Calculations on PtCoF₆ [P-31c] with SOGGA11 yield a magnetic moment of 0.38 μB per atom.